Calculated properties

| Crystal | Space group | System | Functional | Remark | Highest zone-center phonon [cm⁻¹] |
|---|---|---|---|---|---|
| α-SnS | Pnma | -1.5% biaxial strain in the (001) plane | HSE | without LO-TO splitting | 300 |
| FeMn2Pt | #123 | - | PET-OMat-S (machine-learned potential) | without LO-TO splitting | 244 |
| AuCa2Ga3 | #8 | -2.4% uniaxial strain along [001], other dimensions held | GGA-PBEsol | without LO-TO splitting | 226 |
| AgHg2AlS4 | I-42m | - | GGA-PBEsol | without LO-TO splitting | 415 |
| Li2PtSn | #216 | - | vdW-DF2 | without LO-TO splitting | 316 |
| AgW5 | #65 | -1% biaxial strain in the (001) plane | HSE | without LO-TO splitting | 211 |
| MnCo3 | R-3m | - | HSE | without LO-TO splitting | 276 |
| Sc2GeO5 | Cmc21 | on the lattice of Sc2SiO5 | HSE | without LO-TO splitting | 944 |
| Ca2CdIBr5 | Cm | -1.2% uniaxial strain along [010] | HSE06+D3(BJ) | without LO-TO splitting | 244 |
| Ta2V5 | #139 | on the lattice of Ta2Nb5 | r²SCAN | without LO-TO splitting | 177 |
| Ba3O4Sn | #139 | - | PET-MAD-S 1.6 (machine-learned potential) | without LO-TO splitting | 519 |
| La2PtS | #166 | - | HSE | without LO-TO splitting | 212 |